BaPd2Al9 (P6/mmm), neutral Al-on-Pd antisite, 24-atom cell
functional: PBEsol
density of states N(E) averaged over approximately EF ± 0.4 eV: 0.412 states/eV per atom

CoSc5Zn4 (P4/mmm)
functional: PBEsol
density of states N(E) averaged over approximately EF ± 0.4 eV: 0.802 states/eV per atom
maximum spin magnetic moment on a single atom: 0.000 μB

cubic BaMoO3, substitutional Cr on the Mo site, 1 in 8
functional: PBEsol
density of states N(E) averaged over approximately EF ± 0.4 eV: 0.358 states/eV per atom
spin polarization P close to the Fermi level: 4.48 %
maximum spin magnetic moment on a single atom: 2.239 μB

Co2Si2Zr (I4/mmm), substitutional Zn on the Zr site, 1 in 5
functional: PBEsol
density of states N(E) averaged over approximately EF ± 0.4 eV: 0.540 states/eV per atom